With transition-state theory on ωB97M-V//r2SCAN+rVV10, we obtain for bis(cyclopentadienyl)ruthenium adsorbed on clean amorphous HfO₂ (1.19 nm² supercell) (remark: not checked against measurements; one patch of a glass that a learned potential made) an Arrhenius desorption activation energy of the intact molecule at 250 °C of 1.13 eV, a log10 of the rate coefficient for molecular desorption in s⁻¹ at 150 °C of 3.2, a log10 of the rate coefficient for molecular desorption in s⁻¹ at 250 °C of 5.8, a log10 of the rate coefficient for molecular desorption in s⁻¹ at 350 °C of 7.6 and a log10 of the rate coefficient for molecular desorption in s⁻¹ at 450 °C of 8.8.
Calculations on the reaction O-H* + Cu(dmap)2 → O-Cu(dmap)* + Hdmap (Cu(dmap)2 = bis(1-dimethylamino-2-propoxo)copper) at a full inhibitor layer of (dimethylamino)trimethylsilane (bound by SiMe3(NMe2) + H* → SiC3H9* + C2H7N; 2.8 per nm²) on amorphous SiO₂ with 4.1×10¹⁴ OH/cm² (supercell area 1.45 nm², p_gas = 10 Pa) with transition-state theory on rev-vdW-DF2//r2SCAN+rVV10 (remark: not checked against measurements; crowded by its periodic images; one patch of a glass that a learned potential made; the slab has a lower form; with estimated vibrations) yield an Arrhenius activation energy of the reaction from the adsorbed state at 250 °C of 2.00 eV and a log k (base 10, k in s⁻¹) for the surface reaction from the adsorbed state at 250 °C of -9.5.
With optB88-vdW//r2SCAN+rVV10, we obtain for the reaction Ru(tmm)(CO)3 → C7H5O3Ru* + H* (by C-H scission; Ru(tmm)(CO)3 = tricarbonyl(trimethylenemethane)ruthenium) at a full inhibitor layer of butanethiol (bound by BuSH → C4H9S* + ½ H2; 6.1 per nm²) on W (110), bare (1.48 nm² supercell) (remark: not checked against measurements; a structure isn't fully relaxed; from a constrained structure, not a true saddle) a transition-state energy relative to the separated reactants of 4.59 eV, an activation barrier relative to the adsorbed state of 5.01 eV and a shift of the transition-state energy by the inhibitor, inhibited less uninhibited surface, each at its best site of 9.18 eV.
With transition-state theory on r2SCAN+rVV10, we obtain for (dimethylamino)dimethyl(3,3,3-trifluoropropyl)silane adsorbed on clean TiN(100) surface (1.16 nm² supercell) (remark: not checked against measurements) an Arrhenius desorption activation energy of the intact molecule at 250 °C of 1.32 eV, a base-10 logarithm of the Arrhenius A factor for non-dissociative desorption in s⁻¹ at 250 °C of 20.2, a log10 of the rate coefficient for molecular desorption in s⁻¹ at 150 °C of 4.5, a log10 of the rate coefficient for molecular desorption in s⁻¹ at 250 °C of 7.6, a log10 of the rate coefficient for molecular desorption in s⁻¹ at 350 °C of 9.6 and a log10 of the rate coefficient for molecular desorption in s⁻¹ at 450 °C of 11.0.
Calculations on tetrakis(dimethylamido)hafnium adsorbed on a full inhibitor layer of 1-hexene (bound by BuCHCH2 → C6H11* + ½ H2; 4.4 per nm²) on bare Ru(0001) (1.57 nm² cell, gas at 10 Pa) with transition-state theory on rev-vdW-DF2//r2SCAN+rVV10 (remark: not checked against measurements; with estimated vibrations) yield a log10 of the fractional coverage of physisorbed or chemisorbed intact molecules in equilibrium with the gas at 250 °C, not counting reactions of -10.5.
Calculations on the reaction RuCpEt(CO)2 → Ru(C5H5)(CO)2* + Et* (RuCpEt(CO)2 = dicarbonyl(cyclopentadienyl)(ethyl)ruthenium) on bare Cu(111) (0.88 nm² cell, gas at 10 Pa) with transition-state theory on rev-vdW-DF2//r2SCAN+rVV10 (remark: this method missed its lab check on sticking probabilities; a lower path may exist; the product can fall back, so it assumes a further step that takes 1 s; the saddle may be that of another motion) yield a log10 of the site-normalized net reaction rate in s⁻¹ at 150 °C, with competing channels neglected of -4.6, a log10 of the site-normalized net reaction rate in s⁻¹ at 250 °C, with competing channels neglected of -3.8, a log10 of the site-normalized net reaction rate in s⁻¹ at 350 °C, with competing channels neglected of -4.5 and a log10 of the site-normalized net reaction rate in s⁻¹ at 450 °C, with competing channels neglected of -5.6.
With transition-state theory on optB88-vdW//r2SCAN+rVV10, we obtain for the reaction Si-H* + Ru(tmm)(CO)3 → Si-Ru(CO)3(tmm·H)* (Ru(tmm)(CO)3 = tricarbonyl(trimethylenemethane)ruthenium) on Si(110) covered by a monolayer of hydrogen (one atom bound to each uppermost Si) (supercell area 1.25 nm², p_gas = 10 Pa) (remark: r2SCAN+rVV10 missed its lab check on sticking probabilities; from a constrained structure, not a true saddle; with estimated vibrations) an Arrhenius activation energy of the reaction from the adsorbed state at 250 °C of 1.57 eV, a log k (base 10, k in s⁻¹) for the surface reaction from the adsorbed state at 250 °C of -2.0, a log10 of the reverse rate constant in s⁻¹ at 250 °C of 3.0 and a log10 of the gross forward rate per site in s⁻¹ at 250 °C, not corrected for the reverse reaction of -10.8.
With r2SCAN+rVV10, we obtain for the reaction Si-H* + HfCp(NMe2)3 → Si-Hf(C5H5)(NMe2)2* + HNMe2 (HfCp(NMe2)3 = (cyclopentadienyl)tris(dimethylamido)hafnium) on β-phase Si₃N₄ (0001) facet with areal densities [Si-H] = 6.0 nm⁻² and [NH] = 6.0 nm⁻² (1.50 nm² supercell) a H–N separation at the saddle point for the bond that forms of 1.12 Å, a Hf–Si separation at the saddle point for the bond that forms of 4.26 Å, a dTS(Si–H) of the bond cleaved in the reaction of 2.25 Å and a lower limit on the imaginary-mode wavenumber at the TS of 35 cm^-1.
With rev-vdW-DF2//r2SCAN+rVV10, we obtain for the reaction O-[C6H11]* + HfCl4 → O-HfCl3* + [C6H11]Cl at a full inhibitor layer of 3-hexyne (bound by hexyne + H* → C6H11*; 2.7 per nm²) on a-WO₃ surface (4.1 OH nm⁻²) representing the native oxide of tungsten (1.46 nm² supercell) (remark: not checked against measurements; from a constrained structure, not a true saddle; one patch of a glass that a learned potential made) a transition-state energy relative to the separated reactants of 1.53 eV and an activation barrier relative to the adsorbed state of 1.86 eV.